Formula & Case & Theory & Wiberg bond order from Pb to the ligand's phenolic O & Pb–OH2 Wiberg bond index \\
\hline
neutral complex [Pb(C6H4O2)(H2O)2] in water & distorted seesaw, singlet, ligand bound by 2 phenolic O; ligand, in any protonation state: catecholate & ωB97M-V/SMD//B3LYP-D4 with no outer waters & 0.48 & 0.17 \\